Simulation summary

Magnesium substituting for silver in Ag2Au6Zn3 (space group C2/m) (1/6 substitution) was studied in r2SCAN+SOC (remark: doubtful: it includes the strain energy of another functional's geometry), where its substitution energy E_sub equals -1.1 eV.

Within SG4, Sb substituting for Ge in BaAu3Ge (space group C2/m) (1 in 6) is found to have a density of states within about 0.4 eV of the Fermi energy of 0.392 states/eV per atom.

Phosphorus substituting for germanium (site 2 of 8) in Ge8SiSn7 (space group P1) (1/16 substitution) was studied in r2SCAN meta-GGA, where its a equals 4.295 Å, its b-axis length equals 7.408 Å, its c lattice constant equals 14.60 Å, its doped-site bond distance d_avg, averaged over the 4 nearest neighbours equals 2.622 Å and its relative change in mean atomic volume equals -0.122 %.

A neutral vacancy on the niobium sublattice in full-Heusler NbNi2Sn (32-site supercell) was studied in OFR2 (remark: doubtful), where its density of states within about 0.4 eV of the Fermi energy equals 0.578 states/eV per atom.

Mn8Si (space group I4/mmm) was studied in SevenNet-l3i5 (machine-learned potential), where its lowest ω_opt(Γ) (< 0 if imaginary) equals 139.4 cm⁻¹.

GeSc2 (space group P4/nmm) was studied in rev-vdW-DF2, where its density of states within about 0.2 eV of the Fermi energy equals 0.796 states/eV per atom.

A two-dimensional crystal of Bi2S3Sb2Se3 (space group Pmc21) (1L) was studied in DFT (PBEsol), where its reciprocal of the direction-averaged inverse hole effective mass equals 1.034 m_e.

Cadmium substituting for zinc in O3Sr2Zn (space group Pnma) (1/8 substitution) was studied in HSE06 hybrid DFT, where its a equals 7.309 Å, its b-axis length equals 3.483 Å, its c lattice constant equals 13.96 Å, its doped-site bond distance d_avg, averaged over the 4 nearest neighbours equals 2.180 Å and its relative change in mean atomic volume equals 1.179 %.

Within r2SCAN meta-GGA, phosphorus substituting for nitrogen in CNTa2 (space group P-3m1) (1/8 substitution) is found to have a density of states within about 0.4 eV of the Fermi energy of 0.399 states/eV per atom.

Within DFT (PBEsol), Co2FeNi (space group Pmm2) (remark: doubtful) is found to have a density of states within about 0.4 eV of the Fermi energy of 1.151 states/eV per atom, a near-E_F spin polarization of -35.74 % and a mixing enthalpy with respect to P-6m2 CoNi and P-6m2 CoFe of -29.58 meV/atom.

A neutral Ca vacancy in CaCu3O4 (space group Pm-3n) (32-atom cell) was studied in HSEsol, where its density of states within about 0.4 eV of the Fermi energy equals 0.296 states/eV per atom.

Sc4InSnC2 (space group P-6m2) was studied in r2SCAN+SOC, where its density of states within about 0.2 eV of the Fermi energy equals 0.324 states/eV per atom.

A neutral vacancy on the molybdenum sublattice in MoS3SeTa (space group P-3m1) (36-atom supercell, elemental reference states) was studied in MACE-MPA-0 (machine-learned potential) (remark: doubtful: it includes the strain energy of another functional's geometry), where its formation energy E_f equals 5.4 eV.

A two-dimensional crystal of GeSeTe (space group Pmm2) (1L) was studied in DFT-LDA, where its ΔH_f equals 0.1 eV atom⁻¹.

Au8Hf3In4Zr5 (space group Amm2) was studied in MACE-MPA-0 (machine-learned potential), where its transverse sound velocity v_t of the polycrystalline aggregate equals 1.842 km s⁻¹ and its elastic Debye temperature θ_D equals 224.7 K.

Within HISS, the (010) face of BiCuO2 (space group C2/m) (slab thickness = 9.0 Å) is found to have a calculated band-gap energy of 2.5 eV.

WS2 (space group Pmn21) was studied in r2SCAN+rVV10 (remark: doubtful: it includes the strain energy of another functional's geometry), where its ΔH_f equals -0.8 eV atom⁻¹. When WS2 (P63/mmc) is measured, the formation enthalpy is -259.41 kJ/mol, or -0.89619 eV/atom (298 K).

Neutral interstitial phosphorus in Al8P5Sb3 (space group Amm2) (32-atom supercell, elemental reference states) was studied in r2SCAN meta-GGA (remark: doubtful), where its formation energy E_f equals 2.7 eV.

Within HSE03, a sheet of LiSnBr3 is found to have an electron affinity of 3.5 eV.

Within DFT (PBEsol), the (001) face of Co5Mn6Pt (space group Immm) (slab thickness = 6.1 Å) is found to have a surface energy σ of 2.8 J m⁻².

PbAt2 (space group P63mc) was studied in rVV10, where its reciprocal of the direction-averaged inverse hole effective mass equals 0.387 m_e, its Voigt–Reuss–Hill shear modulus equals 7.14 GPa, its aggregate Young's modulus Y (VRH) equals 18.82 GPa, its C11 equals 25.92 GPa and its C12 equals 12.79 GPa.

Strontium substituting for barium in AuBa2Sb (space group P4/mmm) (with 25% strontium) was studied in DFT (PBEsol), where its density of states within about 0.4 eV of the Fermi energy equals 0.384 states/eV per atom.

Within r2SCAN meta-GGA, SrAu2Ga (space group P63/mmc) is found to have an a of 4.506 Å, a c lattice constant of 10.72 Å, a ρ of 9.716 g/cm^3, a mean nearest-neighbor separation of 2.836 Å and a minimum nearest-neighbour distance of 2.680 Å.

CdHg3STe3 (space group Amm2) was studied in B3LYP, where its volume equals 35 A^3/atom.

The (11-20) face of AgGe2La2Pd (space group P-6m2) (slab thickness = 11.0 Å) was studied in DFT (PBEsol), where its surface energy σ equals 1.3 J m⁻².

Within DFT (PBEsol), germanium substituting for gallium (next to 12 Fe and 2 Ga) in Fe13Ga3 (space group Amm2) (1/6 substitution) is found to have a substitution energy E_sub of -0.1 eV.

Zinc substituting for palladium (5-fold site) in Ba2Ga4Pd3Pt (space group C222) (1/9 substitution) was studied in r2SCAN meta-GGA (remark: doubtful: it includes the strain energy of another functional's geometry), where its substitution energy E_sub equals 0.9 eV.

Within DFT-LDA, arsenic substituting for sulfur (site 2 of 3) in Ag4Rb2S3 (space group C2/m) (1/12 substitution) (remark: doubtful: it includes the strain energy of another functional's geometry) is found to have a substitution energy E_sub of 1.9 eV.

The (010) face of Mg2Te3Zn (space group Cc) (slab thickness = 6.7 Å) was studied in DFT (PBEsol), where its electron affinity equals 3.8 eV.

Phosphorus substituting for oxygen (site 1 of 3) in Al3Ga2O8 (space group C2/m) (1/16 substitution) was studied in r2SCAN meta-GGA, where its substitution energy E_sub equals 4.6 eV.

Ge4NiRu (space group Fmmm) was studied in DFT (PBEsol), where its density of states within about 0.4 eV of the Fermi energy equals 0.412 states/eV per atom.

Within MACE-MPA-0 (machine-learned potential), the (100) face of Au6Cu3Ga2 (space group P-1) (slab thickness = 4.6 Å) is found to have a surface energy σ of 0.8 J m⁻².